Simulation summary

Sr<sub>2</sub>Pt<sub>2</sub>In [No. 15], r2SCAN-relaxed structure, b < c < a by r2SCAN + SOC + Boltzmann transport with a constant mean free path (remark: not checked against measurements) => orbital magnetoresistance with the field perpendicular to the current (three-axis average, field × mean free path = 100 T nm) 2.6 %, orbital magnetoresistance with the field perpendicular to the current (three-axis average, field × mean free path = 1000 T nm) 61 %, orbital Δρ/ρ (B ∥ I, three-axis average, Bℓ = 100 T nm) 1.3 %, orbital Δρ/ρ (B ∥ I, three-axis average, Bℓ = 1000 T nm) 28 %
gaseous ScCl3(SMe2)⁺, doublet, cation of: trichloro(dimethyl sulfide)scandium by ωB97X-D3(BJ) => energy of zero-point vibrations 2.208 eV
wurtzite Al0.83Sc0.17N with Ga on 33.3% of the cation sites, stress-free, one quasi-random Al24Ga16Sc8N48 cell, uniform polarization reversal through the layered hexagonal structure by r2SCAN => switched charge density along c divided by two (P<sub>s</sub>) 125.6 μC/cm2
Al<sub>6</sub>Re [No. 63], rhenium vacancy (VRe) by RPBE + defect scattering theory (remark: not checked against measurements; only the initial slope, as a whole at.% may add far less) => orientationally averaged specific residual resistivity (dilute limit) 95.0 μΩ cm per at.%
elementary step AlHCl<sub>2</sub>* → AlHCl* + Cl* at the Al/Sc-terminated (111) surface of Al<sub>3</sub>Sc by rev-vdW-DF2 (remark: this method missed its lab check) => activation barrier relative to the adsorbed reactant 0.05 eV, transition-state energy relative to the gas-phase reactant -1.65 eV
clean Si0.75Ge0.25(001)-2×1, strained to the lattice of Si (−1.0%), reaction PH3(g) → PH2* + H* (dissociative adsorption) at the two atoms of one dimer (bare Ge and bare Ge), 2.36 nm² cell by RPBE//r2SCAN+rVV10 (remark: not checked against measurements; one random arrangement of the alloy; the adsorbed state is at another site) => adsorption energy before reaction, E(adsorbed) − E(separated) -0.65 eV
gas-phase dissociation RuCp(allyl)(CO)⁻ (rearranged) → Ru(allyl)(CO)⁻ + Cp by ωB97M-V//ωB97X-D3(BJ) (remark: not checked against measurements; a ground state's spin is unsure; the ion is at best metastable) => ΔE<sub>diss</sub>(0 K) 3.35 eV
the reaction AlBrCl2* → AlCl2* + Br* on Al-terminated γ-TiAl(110) by harmonic transition-state theory on optB88-vdW//rev-vdW-DF2 (remark: the same calculation in rev-vdW-DF2 missed its lab check on barriers) => log₁₀ of the forward rate constant k<sub>f</sub> (s⁻¹) at 200 °C 11.1, log₁₀ of the forward rate constant k<sub>f</sub> (s⁻¹) at 300 °C 11.4, log₁₀ of the forward rate constant k<sub>f</sub> (s⁻¹) at 400 °C 11.6, log10 of the backward rate constant in site⁻¹ s⁻¹ at 300 °C and unit coverages 11.7, log10 of the probability of reaction per surface impingement from the gas at 300 °C 0.0
gas-phase dissociation Mo(NtBu)Cl2⁻ → MoCl2 + NtBu⁻ by ωB97M-V//ωB97X-D3(BJ) (remark: not checked against measurements; a ground state's spin is unsure) => ΔE<sub>diss</sub>(0 K) 6.10 eV
a-Si<sub>3</sub>N<sub>4</sub> slab terminated by NH<sub>2</sub> (4.3 nm⁻²) and NH (4.3 nm⁻²), (dimethylamino)dimethyl(octyl)silane adsorbed, 2.33 nm² surface unit cell by transition-state theory on r2SCAN+rVV10 (remark: not checked against measurements; one patch of a glass that a learned potential made; the slab has a lower form) => Arrhenius desorption activation energy of the intact molecule at 250 °C 0.99 eV, log10(A<sub>des</sub> / s⁻¹) for molecular desorption at 250 °C 20.2, log10 of the molecular desorption rate constant in s⁻¹ at 150 °C 8.3, log10 of the molecular desorption rate constant in s⁻¹ at 250 °C 10.6, log10 of the molecular desorption rate constant in s⁻¹ at 350 °C 12.1
free-standing (111) slab of polar orthorhombic (Pca21) HfO<sub>2</sub> with 3 cation layers, polar direction c, 45 Å² surface cell with 1 H⁺ attached to the negative face and 1 OH⁻ to the positive face by r2SCAN+rVV10 (remark: not checked against measurements) => specific surface energy (mean of both faces, relative to the crystal and free H2O at 0 K) 1.28 J m-2, energy with respect to the bulk monoclinic (P21/c) phase and isolated H<sub>2</sub>O at 0 K 644.8 meV per cation, bulk energy of the parent phase with respect to monoclinic P21/c bulk 44.8 meV per cation, H<sub>2</sub>O uptake energy of the bare film, normalised to the number of charge pairs placed on its faces (negative if favourable) -2.215 eV
gaseous O2⁺, doublet, cation of: oxygen by ωB97X-D3(BJ) => Hirshfeld charge q(O) per atom 0.50 e, Hirshfeld spin population on each O atom 0.50
gas-phase ion-pair formation e⁻ + C6H5I → C6H4I⁺ (SMILES Ic1[c]cccc1) + H⁻ + e⁻, parent molecule: iodobenzene by PBE0-D3(BJ)//ωB97X-D3(BJ) (remark: not checked against measurements) => E<sub>th</sub> (thermochemical, 0 K) 12.44 eV
4H-SiC [P63mc], O on C's site next to interstitial H, 4H polytype, charge 0, spin 1/2, on the quasi-cubic site of C, about C1 symmetry, nucleus: Si with 4 C at 1.88 to 1.89 Å, 2.96 Å from the atom with the most spin by r2SCAN on HSE06 geometries (remark: this charge is never the stable one) => atomic spin population (Voronoi partitioning) 0.030 electrons
the reaction SiClF2* → SiF2* + Cl* on Si-terminated IrSi(011) (axes b < a < c) by rev-vdW-DF2 (remark: not checked against measurements) => reaction energy with each species adsorbed separately -0.53 eV
pre-reaction adduct for gas-phase formation of W(OSiH<sub>2</sub>OSiH<sub>2</sub>OH)Cl<sub>4</sub> and HCl from WCl<sub>5</sub> and HOSiH<sub>2</sub>OSiH<sub>2</sub>OH, doublet; second reactant: a molecular model of a pair of neighbouring silanols; surface modeled: silica by r2SCAN-D4//ωB97X-D3(BJ) (remark: not checked against measurements; strong spin-orbit coupling is left out) => H − H(separated reactants) at 298 K -81.2 kJ mol⁻¹
gaseous MnCp(CO)2(SMe2) by ωB97M-V//PBE0-D3(BJ) => ground-state spin multiplicity (2S+1) 1
polar orthorhombic (Pca21) ZrO<sub>2</sub> with Ba on 6.25% of the cation sites and compensating vacancies on 3.12% of the O sites, zero pressure, single Zr<sub>30</sub>Ba<sub>2</sub>O<sub>62</sub> SQS realization, lowest switching path found with all atoms free to move independently, 32 f.u. by r2SCAN+rVV10 (remark: not checked against measurements) => energy barrier to polarisation reversal, ΔE<sub>b</sub> 21.2 meV per formula unit
bare Ru(0001), band of the C-C stretch of CH bonded to two C and Ru (mixed with the bend of CH bonded to two C and Ru; the 4th highest in wavenumber of 4 such; one mode per cell) at the reacting site after the step aniline → NHPh* + H* (aniline dissociates at a bond to H), 1.0 nm² cell by rev-vdW-DF2 (remark: the product may have lower forms) => avg. bond length (stretching bonds) 1.442 Å
Zr(NEtMe)4 adsorbed on bare W(110), undissociated, 0.67 molecules/nm² by rev-vdW-DF2 (remark: the same calculation in r2SCAN+rVV10 missed its lab check) => adsorption energy (negative if bound) -3.49 eV
Si<sub>42</sub>C<sub>10</sub>O<sub>64</sub> model of amorphous silicon oxycarbide containing 9 at.% carbon and no hydrogen, one CO molecule, at one cell's bottleneck, in a ring of 10 Si, 1 C and 9 O atoms, centred 2.35 Å from the nearest atom of the undisturbed glass, closest contact C to O 2.55 Å, at the transition state by r2SCAN+rVV10 (remark: the glass is a bond-switching model; for the intact gas, which may also react with the glass) => highest harmonic frequency of the guest (host atoms fixed) 2150 cm^-1, guest harm. vib. freq. (2nd highest, glass fixed) 280 cm^-1, 3rd highest harmonic frequency of the guest (host atoms fixed) 270 cm^-1, 4th highest guest harmonic frequency in the frozen-host approximation 170 cm^-1, 5th highest guest harmonic frequency in the frozen-host approximation 110 cm^-1
wurtzite GaN co-doped with Sr (16.7% of cation sites) and Ge (16.7% of cation sites), stress-free, Ga<sub>32</sub>Sr<sub>8</sub>Ge<sub>8</sub>N<sub>48</sub> SQS supercell, one configuration, monodomain by PBEsol (remark: not checked against measurements; linear only in small strains) => piezoelectric stress coefficient e<sub>31</sub> -0.49 C/m², piezoelectric stress coefficient e<sub>15</sub> -0.30 C/m², e31,f piezoelectric coefficient of a substrate-clamped film -0.43 C/m²
aqueous cleavage of the Si-O bond of C6H18O3Si3 (SMILES C[Si]1(C)O[Si](C)(C)[O:2][Si:1](C)(C)O1, between its mapped atoms) by OH⁻, 3 additional explicit H₂O, etchant at 1 mol L⁻¹, associative reaction path by ωB97M-V/SMD//B3LYP-D4 (remark: this method missed its lab check) => effective activation Gibbs energy at 25 °C (maximum rise above the lowest preceding minimum, reactants included) 64.8 kJ mol⁻¹, decadic logarithm of the Eyring–Polanyi rate per bond in s⁻¹ at 25 °C with etchant at 1 mol dm⁻³ 1.4, log_10 of the per-bond second-order Eyring rate constant (M⁻¹ s⁻¹) at 25 °C in the dilute limit 1.4
the transition state in the aqueous cleavage of the Si-H bond of SiH(SiH3)2-H (a cluster model of silicon) by water (helped by H3PO4), 3 further explicit waters, etchant at 1 mol/L, direct path with no adduct; at this point: Si-O forms, Si-H breaks and 4 H transfers by B3LYP-D4/C-PCM => interatomic distance r(Si-H) for the bond to the departing group 1.748 Å, unsigned wavenumber of the imaginary mode 916 cm^-1, Si···O distance for the bond being formed 1.949 Å, entering group–reaction centre–leaving group angle 176 °